DFT results

gaseous BCl(PH3), name: chloro(phosphine)boron by CCSD(T)//ωB97X-D3(BJ) (remark: not checked against measurements; a ground state's spin is unsure; the neutral has a lower form) -> vertical ionization potential 9.26 eV, adiabatic IE 7.14 eV, adiabatic electron affinity including structural rearrangement of the anion 2.97 eV